Computed values

| Formula | Symmetry | System | Functional | Remark | Result |
|---|---|---|---|---|---|
| K₂NaInSb₂ | Cmce | neutral In vacancy (VIn), 24-atom cell | DFT-r2SCAN | - | net μ_spin per cell 3 μ_B; maximum local spin moment 0.340 μ_B |
| YSc4O | Cmcm | In substituting for Y, 1 in 4 | DFT-r2SCAN | doubtful: the cells may differ in a second way, such as a distortion that only some of them made, so their differences needn't come from the stated change | substitution energy -1.23 eV |
| Nb3N2 | R-3c | (10-11) surface, 8.7 Å film | mBEEF | - | average DOS within approximately ±0.2 eV of the Fermi level 0.418 states/eV per atom |
| YFe₂Ge₂ | I4/mmm | As at the Ge position (AsGe), 10% As | HISS | doubtful: the cells may be in different spin or electronic states, so their differences needn't come from the stated change | average DOS within approximately ±0.4 eV of the Fermi level 0.216 states/eV per atom; DOS spin polarization near E_F 23.81 %; net μ_spin per cell 16.82 μ_B; maximum local spin moment 2.533 μ_B |